Simulation summary

* amorphous Ga-Zn oxide (Ga:Zn = 1:5), Zn atom (bonded to 4 O; 3.81 Å from the defect) at an O vacancy (charge 0; the missing O was bonded to 1 Ga and 2 Zn; nearest metals Ga at 1.5 Å, Zn at 1.5 Å, Zn at 2.2 Å, Zn at 3.2 Å and Zn at 3.6 Å): r2SCAN (remark: such values missed their lab check; a learned potential made the glass) electric quadrupole interaction constant C_Q(⁶⁷Zn) 27.7 MHz, asymmetry ηQ of the quadrupole coupling tensor 0.50
* amorphous In-Zn oxide (In:Zn = 1:5), Zn atom (bonded to 4 O at 1.96 to 1.99 Å), defect-free, quenched sample 5: LAK on r2SCAN geometries (remark: such values missed their lab check; a learned potential made the glass) electric quadrupole interaction constant C_Q(⁶⁷Zn) 26.0 MHz